Computed values

## Zr4CuZn (P4/mmm)
MACE-MPA-0 (machine-learned potential) results
lowest zone-center optical phonon frequency (negative if imaginary): 80.33 cm⁻¹